DFT results

Crystal; Symmetry; System; Functional; Remark; Result
CeMo2CSi2; P4/mmm; neutral Si vacancy, 24-atom cell, from the pure elements; HSE06; doubtful: it includes the strain energy of another functional's geometry; defect formation enthalpy ΔHf 2.4 eV
Co3 Pt1 Rh1; -; film, in (11-20) orientation,, thickness ~8 Å, Cu replacing the outermost Rh atoms; PBEsol; -; "⟨dNN⟩ 2.397 angstrom; distance between the outermost atomic planes 6.729 angstrom; nearest-neighbour distance from a substitution site to the rest of the slab 2.537 angstrom"
CuZnOS; P3m1; -; MACE-MPA-0 (machine-learned potential); without LO-TO splitting; highest phonon wavenumber at q = 0 (without LO–TO splitting) 371 cm-1
CuAlSeTe; I212121; neutral Se vacancy, 32-atom cell, from the pure elements; PET-OMat-S (machine-learned potential); -; defect formation enthalpy ΔHf 2.9 eV